Simulation summary

reaction SbHBr2(g) + e⁻ → SbBr2(g) + H⁻(g) | ωB97M-V//ωB97X-D3(BJ) (remark: not checked against measurements) | thermochemical threshold Eth(0 K) 1.78 eV
the gas-phase dissociative electron attachment e⁻ + VO(OMe)2 → VO(OMe)⁻ + OCH3 | B2GP-PLYP-D3(BJ)//ωB97X-D3(BJ) (remark: not checked against measurements) | thermochemical threshold Eth(0 K) 3.34 eV
gas-phase ion-pair formation e⁻ + SiMe2(NHSiMe3) → SiMe2⁻ + NHSiMe3⁺ (rearranged) + e⁻ | ωB97M-V//ωB97X-D3(BJ) (remark: not checked against measurements) | thermochemical threshold Eth(0 K) 8.86 eV
the gas-phase dissociative electron attachment e⁻ + GeH2(OH) → GeH(OH)⁻ + H | CCSD(T)//ωB97X-D3(BJ) (remark: not checked against measurements) | thermochemical threshold Eth(0 K) 1.24 eV